Simulation summary

Task: estimate the optB88-vdW result for 1T-HfSe2 (remark: without LO-TO splitting).
Answer: maximum zone-center phonon frequency (no LO-TO splitting) 208 cm⁻¹

Q: What does PET-OMat-S (machine-learned potential) give for double perovskite MoMgSr2O6 (space group I4/m) (-1.2% uniaxial strain along [100]) (remark: without LO-TO splitting)?
A: The maximum zone-center phonon frequency (no LO-TO splitting) is 778 cm⁻¹.

Q: What does DFT (PBEsol) give for AlGa3As4 (space group P-4m2) (-1% biaxial strain in the (001) plane) (remark: without LO-TO splitting)?
A: The maximum zone-center phonon frequency (no LO-TO splitting) is 382 cm⁻¹.

Q: What does PBE+D3(BJ) give for PbSiAs2 (space group R3m) (+1.5% biaxial strain in the (0001) plane) (remark: without LO-TO splitting)?
A: The maximum zone-center phonon frequency (no LO-TO splitting) is 427 cm⁻¹.

Task: estimate the PET-OMAD-S (machine-learned potential) result for NbTiCSi (space group R3m) (remark: without LO-TO splitting).
Answer: maximum zone-center phonon frequency (no LO-TO splitting) 666 cm⁻¹

Task: estimate the DFT (LDA) result for Sc2RuLi (space group Fm-3m) (remark: without LO-TO splitting).
Answer: maximum zone-center phonon frequency (no LO-TO splitting) 410 cm⁻¹

Task: estimate the SevenNet-l3i5 (machine-learned potential) result for Ga3ScO6 (space group R3) (remark: without LO-TO splitting).
Answer: maximum zone-center phonon frequency (no LO-TO splitting) 635 cm⁻¹

Task: estimate the DFT (PBEsol) result for NiAs-type CuSn (space group P6_3/mmc) (+0.5% uniaxial strain along [0001]) (remark: without LO-TO splitting).
Answer: maximum zone-center phonon frequency (no LO-TO splitting) 232 cm⁻¹

Task: estimate the MACE-MPA-0 (machine-learned potential) result for Sn3NbS8 (space group R-3m) (remark: without LO-TO splitting).
Answer: maximum zone-center phonon frequency (no LO-TO splitting) 316 cm⁻¹

Q: What does PET-MAD-S 1.6 (machine-learned potential) give for SnBaCs2Br2Cl4 (space group I4/mmm) (remark: without LO-TO splitting)?
A: The maximum zone-center phonon frequency (no LO-TO splitting) is 248 cm⁻¹.

Q: What does PET-OMat-S (machine-learned potential) give for IrMoSi (space group F-43m) (remark: without LO-TO splitting)?
A: The maximum zone-center phonon frequency (no LO-TO splitting) is 290 cm⁻¹.

Task: estimate the DFT (LDA) result for YLuO3 (space group P3m1) (on the lattice of LaYO3) (remark: without LO-TO splitting).
Answer: maximum zone-center phonon frequency (no LO-TO splitting) 480 cm⁻¹